DFT results

At the r2SCAN+rVV10 level, K3Ba2Bi5O15 (space group R-3m) shows an enthalpy of formation of -1.66 eV atom⁻¹.

At the DFT-r2SCAN level, BaCd2InSn (space group P4/nmm) shows an enthalpy of formation of -0.43 eV atom⁻¹.

According to DFT-r2SCAN, Sc2ZrN3 (space group Immm) has an enthalpy of formation of -2.15 eV atom⁻¹.

At the DFT-r2SCAN level, Mg4Ti2O3N3 (space group P-3m1) shows an enthalpy of formation of -2.33 eV atom⁻¹.

At the DFT-r2SCAN level, Nd2Cu3Zn3Ge3 (space group P-62m) shows an enthalpy of formation of -0.43 eV atom⁻¹.

At the DFT-r2SCAN level, AlBO3 (space group P6_322) shows an enthalpy of formation of -2.86 eV atom⁻¹.

According to HSE06+D3, (SF3)(BF4) (space group P3_1) has an enthalpy of formation of -2.29 eV atom⁻¹. Experimentally, (SF3)(BF4) (phase not stated) has a formation enthalpy of -2025 kJ/mol (298 K).

According to DFT-r2SCAN, Ga2OF4 (space group P2_1/c) has an enthalpy of formation of -2.62 eV atom⁻¹.

According to r2SCAN+U, layered perovskite La2Ti2O7 (space group P2_1) has an enthalpy of formation of -3.66 eV atom⁻¹.

At the DFT-r2SCAN level, KZr2Ni2Bi3 (space group P-3m1) shows an enthalpy of formation of -0.49 eV atom⁻¹.

According to r2SCAN+rVV10, CsMgI3 (space group P6_3/mmc) has an enthalpy of formation of -1.48 eV atom⁻¹.

At the r2SCAN+U level, AlVO4 (space group P-1) shows an enthalpy of formation of -2.79 eV atom⁻¹.

At the r2SCAN+rVV10 level, CaSbS2F (space group Pca2_1) shows an enthalpy of formation of -1.95 eV atom⁻¹.

According to DFT-r2SCAN, Fe3Pt (space group Fm-3m) has an enthalpy of formation of -0.18 eV atom⁻¹.

At the r2SCAN+rVV10 level, MoNOF7 (space group R3m) shows an enthalpy of formation of -2.03 eV atom⁻¹.

At the DFT-r2SCAN level, Be2GeSiP4 (space group Pc) shows an enthalpy of formation of -0.40 eV atom⁻¹.

According to r2SCAN+rVV10, CdIn4P4Se (space group R3m) has an enthalpy of formation of -0.42 eV atom⁻¹.

According to DFT-r2SCAN, Hf2CuGa5 (space group P4/mmm) has an enthalpy of formation of -0.42 eV atom⁻¹.

At the DFT-r2SCAN level, YThO2N (space group Ibca) shows an enthalpy of formation of -3.15 eV atom⁻¹.

At the DFT-r2SCAN level, KMnSe2 (space group R-3m) shows an enthalpy of formation of -1.02 eV atom⁻¹.

According to DFT-r2SCAN, LiTiRhSi (space group F-43m) has an enthalpy of formation of -0.84 eV atom⁻¹.

According to r2SCAN+rVV10, cubic ZnS (without spin polarization) has an enthalpy of formation of -0.97 eV atom⁻¹. Experimentally, ZnS (zinc blende, F-43m) has a formation enthalpy of -203 kJ/mol (298 K).

According to DFT-r2SCAN, Sc4N3 (space group R-3m) has an enthalpy of formation of -1.88 eV atom⁻¹.

According to DFT-r2SCAN, Zr3Si2 (space group P4/mbm) has an enthalpy of formation of -0.93 eV atom⁻¹. In the lab, it shows a formation enthalpy of -385 kJ/mol (298 K).

At the DFT-r2SCAN level, LiVO2 (space group I4_1/amd) shows an enthalpy of formation of -2.53 eV atom⁻¹.

According to r2SCAN+U, CoGaB2O6 (space group C2/c) has an enthalpy of formation of -2.14 eV atom⁻¹.

According to r2SCANh, TlCuO (space group C2/c) has an enthalpy of formation of -0.59 eV atom⁻¹.

According to r2SCAN+rVV10, Ag2HgZn2 (space group R-3m) has an enthalpy of formation of 0.02 eV atom⁻¹.

According to r2SCAN+rVV10, MgRhBi (space group F-43m) has an enthalpy of formation of -0.33 eV atom⁻¹.

At the r2SCAN+U level, Rh2O3(II)-type Fe2O3 shows an enthalpy of formation of -1.65 eV atom⁻¹. Experimentally, Fe2O3 (R-3c) has a formation enthalpy of -1.708 eV/atom.

According to DFT-r2SCAN, MgTiN2 (space group R-3m) has an enthalpy of formation of -1.58 eV atom⁻¹.

At the DFT-r2SCAN level, Ta2C (space group Pnnm) shows an enthalpy of formation of -0.65 eV atom⁻¹. In the lab, Ta2C (P-3m1) shows a formation enthalpy of -47.2 kcal/mol (298 K).